DFT (r2SCAN) predicts that ordered Na$_{1.75}$Li$_{0.25}$S (space group P-43m) (remark: doubtful: it includes the strain energy of another functional's geometry) has a formation energy referenced to the Fm-3m phases of Li$_{2}$S and Na$_{2}$S of 21.59 meV/atom.